## SnGeSe4 (space group P2_1/m, no. 11), nanosheet, 1L nanosheet
rev-vdW-DF2 results
electron affinity: 5.77 eV